Computed values

Calculations on B2PSb in R3m with PET-OMAD-S (machine-learned potential) yield a volume per atom of 14.6 Å^3/atom.